Formula  Case  Functional  Remark  Result
O diffusing outward at the W(100) surface  1.2 O atoms/nm², from its most stable site up to 2.15 Å deep to that on the surface  r2SCAN+rVV10 on rescaled rev-vdW-DF2 geometries  the same calculation in rev-vdW-DF2 missed its lab check  overall barrier (without zero-point energy) 0.69 eV
amorphous SiO2 with a free OH density of 1.4 nm⁻²  etch step (*O)2Si(OH)2 + H2O(g) + H2O(g) → (*O)Si(OH)3 + *OH + H2O(g) (H2O breaking the Si-O back bond, with a second H2O as the proton's relay; once the site has reacted with 1 H2O), at the Si that starts bonded to O at 1.61, O at 1.62, O at 1.63 and O at 1.63 Å, whose 1.63 Å bond breaks, 1.45 nm² cell  HSE06-D3(BJ)//r2SCAN+rVV10  r2SCAN+rVV10 missed its lab check on barriers; a better way to the gas may need less; one patch of a glass that a learned potential made; one site of one small amorphous model; the barrier may be largely the molecule's release from another site; the surface is metastable, as it has a lower form  overall barrier (largest rise from any state to a later one, desorption included) 1.13 eV
ZnF2(110) with one added ZnF2 unit  ligand transfer F* + Al(CH3)3 → CH3* + AlF(CH3)2, which hands CH3 to the added Zn atom (originally bonded to 5 F), 1.65 nm² cell  rev-vdW-DF2//r2SCAN+rVV10  r2SCAN+rVV10 missed its lab check on barriers; a surface atom is also pulled from its site; no saddle was found; the barrier from the intact adsorbed state is unknown  overall barrier (largest rise from any state to a later one, desorption included) 1.73 eV
4H-SiC (0001) surface with the remaining sites H-covered  reaction H(g) + SiH3* → SiH2* + H2(g) (abstraction by a radical) at a surface Si atom, a neighbouring Si bears H, 0.98 nm² cell  HSE06-D3(BJ)//r2SCAN+rVV10  r2SCAN+rVV10 missed its lab check on barriers; no saddle was found  overall barrier (largest rise from any state to a later one, desorption included) 0.06 eV
fluorinated hexagonal wurtzite (P6_3mc) ZnO(10-10) with 11.9 F/nm²  ligand transfer F* + MoO2Cl2 → Cl* + MoO2FCl, which hands Cl to a top Zn atom (originally bonded to 4 F and 1 O), 1.34 nm² cell  r2SCAN+rVV10  this method missed its lab check on barriers; a lower path may exist; a more strongly bound state lies off this path; includes a rearrangement after desorption; other bonds change too; the surface is metastable, as it has a lower form  overall barrier (largest rise from any state to a later one, desorption included) 0.47 eV
inward diffusion of B at the TiN(100) surface  1.4 B atoms/nm², from its most stable site on the surface to that up to 2.15 Å deep  BEEF-vdW on rescaled rev-vdW-DF2 geometries  not checked against measurements; magnetic, but relaxed without spin; the highest saddle may be that of a move along the surface; the saddle leads to a state with a displaced host atom  overall barrier (without zero-point energy) 2.42 eV
(0001) LaF3 surface  ligand transfer F* + NbCl5 → Cl* + NbFCl4, which hands Cl to a top La atom (originally bonded to 9 F), 1.33 nm² cell  RPBE//r2SCAN+rVV10  r2SCAN+rVV10 missed its lab check on barriers; a higher saddle may lie on the way; a lower path may exist; a more strongly bound state lies off this path  overall barrier (largest rise from any state to a later one, desorption included) 1.12 eV
inward transport of hydrogen atoms at the (10-10)-oriented ruthenium surface  the most weakly bound atom of an adsorbed layer of 14.4 H atoms/nm² (10 per cell), with the others left on the surface, from its most stable site up to 2.15 Å deep to that 2.15 to 4.3 Å deep  rev-vdW-DF2  not checked against measurements  overall barrier (without zero-point energy) 0.69 eV; zero-point correction to the barrier 0.06 eV; rate prefactor (300 °C) 8.7e+12 s⁻¹